Computed values

Formula	Case	Method	Result
(101) face of α-cristobalite (SiO2) bearing 4.9 single silanols (≡Si–OH) per square nanometre	reaction O-Al(OH)(OiPr)* + H2O → O-Al(OH)2* + iPrOH (co-reactant's ligand exchange; following O-H* + AlMe2(OiPr) → O-AlMe(OiPr)* + CH4 and then O-AlMe(OiPr)* + H2O → O-Al(OH)(OiPr)* + CH4; the grafted Al is bonded to one O and one OH of the surface), simulation cell of area 1.63 nm²	r²SCAN+rVV10	highest occupied level of the slab (after the step, with any gaseous product gone, relative to vacuum) -7.43 eV; lowest unoccupied level of the slab (after the step, with any gaseous product gone, relative to vacuum) -1.52 eV; change in the cell's outward dipole (after the step, with any gaseous product gone, from the surface before the step) -0.12 e Å
β-Si3N4(0001) terminated with 6.0 NH2 and 6.0 NH groups per nm²	reaction N-AlEt2* + N2H4 → N-AlEt(NHNH2)* + C2H6 (co-reactant's ligand exchange; following N-H* + AlEt3 → N-AlEt2* + C2H6; the grafted Al is bonded to one N and two NH2 of the surface), simulation cell of area 1.50 nm²	r²SCAN+rVV10	highest occupied level of the slab (before the step, relative to vacuum) -4.68 eV; lowest unoccupied level of the slab (before the step, relative to vacuum) -0.77 eV; change in the cell's outward dipole (at the transition state, from the surface before the step) 0.00 e Å